DFT results

WRh6Sn (No. 123) by DFT-PBEsol → resistivity ρ at 300 K 17 micro-ohm cm
TaTiW (No. 74), in the ZrTiW lattice by DFT-PBEsol → resistivity ρ at 300 K 46 micro-ohm cm
AgSn2 (No. 140), in the AgIn2 lattice by DFT-PBEsol → resistivity ρ at 300 K 15 micro-ohm cm
YHfPt4Zn2 (P-6m2) by DFT-PBEsol → resistivity ρ at 300 K 19 micro-ohm cm
YCuNiGe2 (No. 119) by DFT-r2SCAN → resistivity ρ at 300 K 13 micro-ohm cm
ScRu3C (No. 221) by DFT-PBEsol → resistivity ρ at 300 K 18 micro-ohm cm
Zr6AgGa (No. 200) by DFT-r2SCAN → resistivity ρ at 300 K 57 micro-ohm cm
LaLuS2 (No. 166) by DFT-r2SCAN → resistivity ρ at 300 K 21 micro-ohm cm
Sc3Au2Rh (No. 123) by DFT-PBEsol → resistivity ρ at 300 K 21 micro-ohm cm
vanadium monoboride (No. 141) by DFT-PBEsol → resistivity ρ at 300 K 12 micro-ohm cm [experiment: VB (CrB type, Cmcm): resistivity = 35 μΩ cm]
HfTiB4 (No. 191), (1,1) superlattice by DFT-PBEsol (remark: doubtful: two programs disagree under PBEsol) → resistivity ρ at 300 K 6 micro-ohm cm
Mg2Sc6NO (No. 225) by DFT-PBEsol (remark: doubtful) → resistivity ρ at 300 K 33 micro-ohm cm
RuPt (Pmma) by DFT-PBEsol → resistivity ρ at 300 K 18 micro-ohm cm
Ba2ZnCu (P4/mmm) by DFT-PBEsol → resistivity ρ at 300 K 52 micro-ohm cm
ZrTi2N3 (No. 155) by DFT-PBEsol → resistivity ρ at 300 K 19 micro-ohm cm
TaNbWMo3 (No. 6) by DFT-PBEsol (remark: doubtful: it relaxed to a cell whose proportions differ from the given one's by over 8%) → resistivity ρ at 300 K 4 micro-ohm cm
Zr6Al2P (P-62m) by DFT-r2SCAN → resistivity ρ at 300 K 59 micro-ohm cm
Mo2SiGe3 (No. 8) by DFT-r2SCAN (remark: doubtful) → resistivity ρ at 300 K 22 micro-ohm cm
Ti2NiAu (No. 99) by DFT-PBEsol → resistivity ρ at 300 K 22 micro-ohm cm
PdNiSi4 (No. 166) by DFT-r2SCAN → resistivity ρ at 300 K 21 micro-ohm cm
MgSrCu2 (No. 194) by DFT-r2SCAN → resistivity ρ at 300 K 12 micro-ohm cm
Sc2ZnPd (No. 225) by DFT-PBEsol → resistivity ρ at 300 K 25 micro-ohm cm
TiCuGe (No. 129), in the ZrCuGe lattice by DFT-PBEsol → resistivity ρ at 300 K 25 micro-ohm cm
SrIrGe2 (No. 166) by DFT-PBEsol → resistivity ρ at 300 K 71 micro-ohm cm